Simulation summary

| crystal | system | method | result |
|---|---|---|---|
| second intermediate in the aqueous cleavage of the Si-Si bond of Si(OH)3-SiH3 (a cluster model of silicon) by water (helped by NH3) | 3 further explicit waters, etchant at 1 mol/L, associative path; at this point: with the bond broken and a new group on the center | B3LYP-D4/C-PCM | length of the Si–Si bond to the leaving group 4.282 Å |
| first intermediate in the aqueous cleavage of the Si-Si bond of Si(SiH3)2(OH)-SiH3 (a cluster model of silicon) by HF | 6 further explicit waters, etchant at 1 mol/L, associative path; at this point: adduct | B3LYP-D4/C-PCM | length of the Si–Si bond to the leaving group 2.439 Å; Si–F distance to the incoming group 1.930 Å; angle between the newly formed bond and the leaving-group bond 177 deg |
| gas-phase reaction Si(CH3)3(NHSi(CH3)3) + Si(OH)3(Si(OH)3) → Si(CH3)3(Si(OH)3) + Si(CH3)3(NHSi(OH)3) | second reactant: a molecular model of an oxygen vacancy, which is an Si-Si bond; surface modeled: silica | ωB97X-D3(BJ) | Si-Si distance (new bond in the first product) 2.32 Å; Si-Si Mayer bond order (new bond in the first product) 0.89; Hirshfeld partial charge on Si at the reaction center of the first product 0.29 e; d(Si–N) of the new bond in the second product 1.70 Å; Si–N Mayer bond order in the second product (new bond) 1.16; reaction-site Si charge in product 2 (Hirshfeld partitioning) 0.54 e |
| the first transition state in the aqueous oxidation of the Si-Si bond of Si(GeH3)2(OH)-SiH3 (a cluster model of SiGe) by peracetic acid | 3 further explicit waters, etchant at 1 mol/L, multistep oxidation; at this point: Si-O forms and 2 H transfers | B3LYP-D4/C-PCM | length of the Si–Si bond to the leaving group 2.351 Å; modulus of the imaginary frequency ωi 81 cm⁻¹; r(Si–O, forming) 2.182 Å; entering group–reaction centre–leaving group angle 86 deg |
| second transition state in the aqueous cleavage of the Si-Si bond of SiH2(OH)-SiH2CH3 (a cluster model of carbon-doped silicon) by OH⁻ | 3 further explicit waters, etchant at 1 mol/L, associative path; at this point: Si-Si breaks and H transfer | B3LYP-D4/C-PCM | length of the Si–Si bond to the leaving group 3.072 Å; modulus of the imaginary frequency ωi 128 cm⁻¹ |
| third transition state in the aqueous cleavage of the Si-Si bond of Si(OSiH3)3-SiH3 (a cluster model of silicon under its native oxide) by F⁻ | 3 further explicit waters, etchant at 1 mol/L, associative path; at this point: H transfer | B3LYP-D4/C-PCM | length of the Si–Si bond to the leaving group 4.109 Å; modulus of the imaginary frequency ωi 1316 cm⁻¹ |
| third intermediate in the aqueous cleavage of the Si-Si bond of SiF-Si under the dimer of a nine-atom cage cut from Si(100) and capped with H (a cluster model of silicon) by HF2⁻ | 3 further explicit waters, etchant at 1 mol/L, associative path; at this point: with the bond broken and a new group on the center | B3LYP-D4/C-PCM | length of the Si–Si bond to the leaving group 6.631 Å |
| the third transition state in the aqueous cleavage of the Si-Si bond of SiH2-Si on an edge of a ten-atom cage cut from silicon and capped with H, as on a (100) face (a cluster model of silicon) by HF2⁻ | 3 further explicit waters, etchant at 1 mol/L, associative path; at this point: H transfer | B3LYP-D4/C-PCM | length of the Si–Si bond to the leaving group 3.664 Å; modulus of the imaginary frequency ωi 869 cm⁻¹ |
| the second transition state in the aqueous oxidation of the Si-Si bond of SiH2(OH)-SiH2OH (a cluster model of silicon) by HO2⁻ | 3 further explicit waters, etchant at 1 mol/L, multistep oxidation; at this point: Si-O forms, Si-Si breaks, O-O breaks and H transfer | B3LYP-D4/C-PCM | length of the Si–Si bond to the leaving group 2.406 Å; modulus of the imaginary frequency ωi 447 cm⁻¹ |
| transition state in the aqueous oxidation of the Si-Si bond of Si(SiH3)2(OH)-SiH3 (a cluster model of silicon) by H2O2 with H3O⁺ | 3 further explicit waters, etchant at 1 mol/L, its parts already together, one-step oxidation; at this point: 2 Si-O bonds form, Si-Si breaks, O-O breaks and 3 H transfers | B3LYP-D4/C-PCM | length of the Si–Si bond to the leaving group 2.448 Å; modulus of the imaginary frequency ωi 612 cm⁻¹; r(Si–O, forming) 2.311 Å; entering group–reaction centre–leaving group angle 62 deg |
| reactant complex of the gas-phase oxidative addition WCp2 + Si2H6 → W(SiH3)2Cp2 | triplet | ωB97X-D3(BJ) | length of the silicon–silicon bond that breaks during the reaction 2.33 Å; Mayer BO for the Si-Si bond that undergoes cleavage 0.93; r(W–Si) for the shorter of the bonds formed in the reaction 4.35 Å; Mayer bond order (MBO) of the shorter W–Si bond made in the reaction 0.00; r(W–Si) for the longer of the bonds formed in the reaction 4.37 Å; Mayer BO of the longer W-Si bond created by the reaction 0.00 |
| fourth transition state in the aqueous cleavage of the Si-Si bond of SiH2-SiH2 in the ring SiH2(SiH2)3 (a cluster model of amorphous silicon) by F⁻ | 3 further explicit waters, etchant at 1 mol/L, associative path; at this point: H transfer | B3LYP-D4/C-PCM | length of the Si–Si bond to the leaving group 4.146 Å; modulus of the imaginary frequency ωi 1069 cm⁻¹ |
| the second intermediate in the aqueous cleavage of the Si-Si bond of Si(SiH3)2(OH)-SiH3 (a cluster model of silicon) by water | 4 further explicit waters, in pure water, associative path; at this point: adduct | B3LYP-D4/C-PCM | length of the Si–Si bond to the leaving group 2.465 Å |
| transition state in the aqueous oxidation of the Si-Si bond of Si(BH3⁻)(SiH3)(OH)-SiH3 (a cluster model of silicon with boron) by peracetic acid | 3 further explicit waters, etchant at 1 mol/L, one-step oxidation; at this point: 2 Si-O bonds form, Si-Si breaks, O-O breaks and 5 H transfers | B3LYP-D4/C-PCM | length of the Si–Si bond to the leaving group 2.454 Å; modulus of the imaginary frequency ωi 581 cm⁻¹; r(Si–O, forming) 2.882 Å; entering group–reaction centre–leaving group angle 47 deg |
| first transition state in the aqueous oxidation of the Si-Si bond of Si(SiH3)(NH2)(OH)-SiH3 (a cluster model of silicon with nitrogen) by peracetic acid | 3 further explicit waters, etchant at 1 mol/L, multistep oxidation; at this point: Si-O forms | B3LYP-D4/C-PCM | length of the Si–Si bond to the leaving group 2.353 Å; modulus of the imaginary frequency ωi 107 cm⁻¹; r(Si–O, forming) 2.359 Å; entering group–reaction centre–leaving group angle 77 deg |
| first transition state in the aqueous cleavage of the Si-Si bond of Si(GeH3)2(OH)-SiH3 (a cluster model of SiGe) by F⁻ | 3 further explicit waters, etchant at 1 mol/L, associative path; at this point: Si-F forms | B3LYP-D4/C-PCM | length of the Si–Si bond to the leaving group 2.351 Å; modulus of the imaginary frequency ωi 79 cm⁻¹; r(Si–F, forming) 2.091 Å; entering group–reaction centre–leaving group angle 80 deg |
| second transition state in the aqueous cleavage of the Si-Si bond of SiH2(OH)-Si(OH)3 (a cluster model of silicon) by water | 3 further explicit waters, in pure water, associative path; at this point: Si-Si breaks | B3LYP-D4/C-PCM | length of the Si–Si bond to the leaving group 2.963 Å; modulus of the imaginary frequency ωi 88 cm⁻¹ |
| first transition state in the aqueous cleavage of the Si-Si bond of SiH(OSiH3)2-SiH3 (a cluster model of silicon's native oxide) by F⁻ | 3 further explicit waters, etchant at 1 mol/L, associative path; at this point: Si-F forms | B3LYP-D4/C-PCM | length of the Si–Si bond to the leaving group 2.332 Å; modulus of the imaginary frequency ωi 44 cm⁻¹; r(Si–F, forming) 2.392 Å; entering group–reaction centre–leaving group angle 73 deg |
| first transition state in the aqueous cleavage of the Si-Si bond of Si(SiH3)(OH)2-SiH3 (a cluster model of silicon) by water (helped by ethylenediamine) | 3 further explicit waters, etchant at 1 mol/L, associative path; at this point: Si-O forms and 2 H transfers | B3LYP-D4/C-PCM | length of the Si–Si bond to the leaving group 2.347 Å; modulus of the imaginary frequency ωi 168 cm⁻¹; r(Si–O, forming) 2.369 Å; entering group–reaction centre–leaving group angle 78 deg |
| first transition state in the aqueous cleavage of the Si-Si bond of SiH2(OH)-Si(SiH3)(GeH3)2 (a cluster model of SiGe) by F⁻ | 3 further explicit waters, etchant at 1 mol/L, associative path; at this point: Si-F forms | B3LYP-D4/C-PCM | length of the Si–Si bond to the leaving group 2.347 Å; modulus of the imaginary frequency ωi 85 cm⁻¹; r(Si–F, forming) 2.245 Å; entering group–reaction centre–leaving group angle 81 deg |
| second transition state in the aqueous oxidation of the Si-Si bond of Si(OSiH3)3-SiH3 (a cluster model of silicon under its native oxide) by HO2⁻ | 3 further explicit waters, etchant at 1 mol/L, multistep oxidation; at this point: Si-O forms, Si-Si breaks, O-O breaks and H transfer | B3LYP-D4/C-PCM | length of the Si–Si bond to the leaving group 2.461 Å; modulus of the imaginary frequency ωi 464 cm⁻¹ |
| first intermediate in the aqueous cleavage of the Si-Si bond of SiH2(OH)-Si(OH)3 (a cluster model of silicon) by water | 3 further explicit waters, in pure water, associative path; at this point: adduct | B3LYP-D4/C-PCM | length of the Si–Si bond to the leaving group 2.356 Å |
| second transition state in the aqueous oxidation of the Si-Si bond of SiH-Si across the dimer of a nine-atom cage cut from Si(100) and capped with H (a cluster model of silicon) by H2O2 | 3 further explicit waters, etchant at 1 mol/L, multistep oxidation; at this point: Si-O forms, Si-Si breaks and O-O breaks | B3LYP-D4/C-PCM | length of the Si–Si bond to the leaving group 2.461 Å; modulus of the imaginary frequency ωi 315 cm⁻¹; r(Si–O, forming) 2.606 Å; entering group–reaction centre–leaving group angle 44 deg |
| second intermediate in the aqueous cleavage of the Si-Si bond of SiH2(OH)-Si(OH)3 (a cluster model of silicon) by OH⁻ | 3 further explicit waters, etchant at 1 mol/L, associative path; at this point: with the bond broken and a new group on the center | B3LYP-D4/C-PCM | length of the Si–Si bond to the leaving group 4.061 Å |